First-principles data

AuClCsI₂ [I4/mmm, No. 139] by r2SCAN+rVV10 => splitting of the top two valence bands 0.47 eV
As₂O₈Zn₃ [C2/c, No. 15] by r2SCAN meta-GGA => splitting of the top two valence bands 0.00 eV